Simulation summary

amorphous InGaZnO4 (cooled at 270 K/ps), Zn atom (bonded to 4 O; 3.18 Å from the defect) at interstitial H (charge -1; as H on metal; nearest metals Zn at 1.6 Å, Zn at 1.8 Å, In at 2.7 Å, Zn at 3.2 Å and Zn at 3.6 Å); LAK on r2SCAN geometries (remark: such values missed their lab check; a learned potential made the glass; the structure isn't a minimum in HSE06; usually not the lowest form at this charge); ⁶⁷Zn quadrupole coupling constant (C_Q): 27.9 MHz